Compound & Symmetry & Theory & Result \\
\hline
Mg8In & C2/m & DFT-r2SCAN & net magnetization 0.0 μB per atom \\
Au2HgIn2Sn(001) slab & P-4m2 & DFT-r2SCAN & surface formation energy 0.6 J m⁻² \\